Computed values

GGA-PBE gives NiRu [R-3m, no. 166] a lattice parameter a of 2.619 Å, a lattice constant c of 12.62 Å, a mass density of 10.62 g/cm³, a mean nearest-neighbour (NN) spacing of 2.590 Å and a smallest interatomic separation of 2.590 Å.
GGA-PBEsol gives rock-salt yttrium monoarsenide [Fm-3m, no. 225] a lattice parameter a of 5.750 Å, a mass density of 5.723 g/cm³, a mean nearest-neighbour (NN) spacing of 2.875 Å and a mean separation ⟨d⟩ between arsenic and its 6 closest neighbors of 2.875 Å. As measured, it has a = 5.786 Å (NaCl type) and a density of 5.59 g/cm³ (298 K).
GGA-PBE predicts that a substitutional N impurity at the S site in SnPbSSe [R3m, no. 160] (doped with 14.3% nitrogen) has a lattice parameter a of 4.235 Å, a lattice constant c of 20.99 Å, a mean dopant-site bond length (CN = 6) of 2.844 Å and a volumetric strain based on volume per atom of -1.560 %.
r2SCAN meta-GGA gives Y substituting for Zr in HfZrO4 [Pc] (1 in 4) a lattice parameter a of 5.216 Å, a b of 5.202 Å, a lattice constant c of 5.325 Å, a mean dopant-site bond length (CN = 7) of 2.273 Å and a volumetric strain based on volume per atom of 2.326 %.
GGA-PBEsol gives Mn substituting for Cr in CrF2 [P21/c] (under -1.2% of biaxial strain in the (100) plane, 1 in 12) a lattice parameter a of 3.557 Å, a b of 4.615 Å, a lattice constant c of 5.445 Å, a mean dopant-site bond length (CN = 4) of 2.036 Å and a volumetric strain based on volume per atom of -0.706 %.
GGA-PBE predicts that Ba2MnO3 [C2/c] (remark: not the ground state) has a lattice parameter a of 5.948 Å, a b of 11.57 Å and a lattice constant c of 12.70 Å.
GGA-PBEsol gives Si substituting for Sb (site 3 of 4) in a sheet of SnGeSb4Se8 (25% Si) a lattice parameter a of 3.868 Å, a b of 6.779 Å, a vertical height h between the lowest and highest atoms of 10.41 Å, a mean dopant-site bond length (CN = 6) of 2.688 Å and a relative variation of the area per atom of -5.092 %.
GGA-PBE gives a substitutional As impurity at the C site (site 4 of 6) in WSi<sub>2</sub>C<sub>3</sub> [P3m1, no. 156] (1 of 24 replaced) a lattice parameter a of 3.134 Å, a lattice constant c of 16.47 Å, a mean dopant-site bond length (CN = 4) of 2.215 Å and a volumetric strain based on volume per atom of 2.775 %.